Computed values

When Pd-site Cu (Cu_Pd) in NiPd2Pt2Co3 [P-4m2] (1 out of 8) is calculated with DFT (PBEsol), the substitution energy E_sub is 0.2 eV.
When Ti-site Mn (Mn_Ti) (6-fold site) in AlTi3N2 MAX phase (1 out of 24) is calculated with r2SCAN+rVV10, the substitution energy E_sub is 3.2 eV.
We ran HSE06 hybrid DFT on Zr-site Hf (Hf_Zr) (site 1 of 2) in Zr4C2SbS [P-6m2] (1 out of 16) and found that its substitution energy E_sub is 0.2 eV.
When Al substituting for Zn (site 2 of 2) in Cd2Zn3S5 [C2] (1 in 9) is calculated with HSE06 hybrid DFT (remark: doubtful: it includes the strain energy of another functional's geometry), the substitution energy E_sub is 0.9 eV.
When Ni substituting for V in Ti2VCN2 [I4/mmm] (1 in 5) is calculated with BLYP (remark: doubtful: it includes the strain energy of another functional's geometry), the substitution energy E_sub is 3.0 eV.
When Mg substituting for Zn in Pt9CuZn2 [P4/mmm] (1 in 8) is calculated with HSE06 hybrid DFT, the substitution energy E_sub is -1.0 eV.
When vanadium-site W (W_V) (site 1 of 2) in VSb2Se4 [P-1] (1 out of 4) is calculated with HSE06 hybrid DFT (remark: doubtful: it includes the strain energy of another functional's geometry), the substitution energy E_sub is 4.5 eV.
We ran r2SCAN meta-GGA on Li substituting for Zn in BaAg2Zn2 [I4/mmm] (1 in 10) and found that its substitution energy E_sub is 0.1 eV.
We ran r2SCAN+rVV10 on Ir-site Ru (Ru_Ir) (site 1 of 2) in NiIr3Sc4 [I4/mmm] (1 out of 12) (remark: doubtful: it includes the strain energy of another functional's geometry) and found that its substitution energy E_sub is 0.9 eV.
We ran SevenNet-l3i5 (machine-learned potential) on Co-site Pd (Pd_Co) in CoFe2Ge [F-43m] (1 out of 8) and found that its substitution energy E_sub is 0.2 eV.
When In-site Hg (Hg_In) (next to 3 As and 1 P) in ordered In0.8Ga0.2P0.4As0.6 [C2] (1 out of 12) is calculated with HSE06 hybrid DFT (remark: doubtful: it includes the strain energy of another functional's geometry), the substitution energy E_sub is 1.7 eV.
When Cu-site Pt (Pt_Cu) in In2Cu4TiMg [P4/mmm] (1 out of 16) is calculated with GAM (remark: doubtful: it includes the strain energy of another functional's geometry), the substitution energy E_sub is -1.2 eV.
When Te substituting for Se in LiInSe2 [I41/amd] (1 in 16) is calculated with WC (remark: doubtful: it includes the strain energy of another functional's geometry), the substitution energy E_sub is 0.8 eV.
When C substituting for N (site 2 of 7) in YSc5AlN7 [Cm] (1 in 14) is calculated with r2SCAN meta-GGA, the substitution energy E_sub is 3.9 eV.
We ran r2SCAN+rVV10 on Al-site Ge (Ge_Al) (site 2 of 2) in ordered CoGa0.25Al0.75 [Pmmm] (1 out of 12) and found that its substitution energy E_sub is 1.2 eV.
When Fe-site Mn (Mn_Fe) (site 4 of 5) in Co3Fe5B4 [Cm] (1 out of 15) is calculated with MACE-MPA-0 (machine-learned potential), the substitution energy E_sub is -0.2 eV.